DFT results

Compound, Space group, Case, Method, Remark, Result
SrAgSF, P4/nmm, -1.2% uniaxial strain along [001], PBEsol, -, strain energy 0.510 meV atom⁻¹; applied uniaxial stress (σ > 0 for tension) -0.632 GPa
Ti₆AlSiC₄, P-6m2, +1% biaxial strain in the (0001) plane, PET-OMAD-S (machine-learned potential), -, strain energy 2.733 meV atom⁻¹; avg. in-plane stress (+ = tension) 3.551 GPa
Co2FeAl, Fm-3m, +1% uniaxial strain along [001], EAM (force field), -, strain energy 0.382 meV atom⁻¹; applied uniaxial stress (σ > 0 for tension) 0.997 GPa
SiC7, P-43m, +1.6% biaxial strain in the (001) plane, PBE, -, strain energy 8.489 meV atom⁻¹; avg. in-plane stress (+ = tension) 11.99 GPa
Lu₂CoIn₃, P6₃/mmc, +1.2% uniaxial strain along [0001], MACE-MPA-0 (machine-learned potential), -, strain energy 1.220 meV atom⁻¹; applied uniaxial stress (σ > 0 for tension) 1.510 GPa
Ba2CdB6O12, R-3, +3% shear strain between [1-100] and [0001], PBE, -, strain energy 0.381 meV atom⁻¹; shear stress σs 0.322 GPa
Zr₃Nb₃C₂N₄, P4mm, +1.5% biaxial strain in the (001) plane, PET-MAD-S 1.6 (machine-learned potential), -, strain energy 8.402 meV atom⁻¹; avg. in-plane stress (+ = tension) 7.491 GPa
W3MoS4Te4, P3m1, "+2% biaxial strain in the (0001) plane, other dimensions held", rev-vdW-DF2, doubtful, strain energy 10.39 meV atom⁻¹
CuBiO₂, Immm, -0.75% biaxial strain in the (010) plane, PET-MAD-S 1.6 (machine-learned potential), -, strain energy 1.028 meV atom⁻¹; avg. in-plane stress (+ = tension) -1.404 GPa
ordered CdS₀.₅Te₀.₅, R3m, +1% uniaxial strain along [1-100], Stillinger-Weber (force field), -, strain energy 0.586 meV atom⁻¹; applied uniaxial stress (σ > 0 for tension) 0.649 GPa
ordered Sb₂S₁.₅Te₁.₅, C2/m, -2.4% uniaxial strain along [001], SevenNet-0+D3(BJ) (machine-learned potential), -, strain energy 1.479 meV atom⁻¹; applied uniaxial stress (σ > 0 for tension) -0.644 GPa
YScInN3, I4mm, -3% biaxial strain in the (100) plane, PBEsol, -, strain energy 28.96 meV atom⁻¹; avg. in-plane stress (+ = tension) -12.54 GPa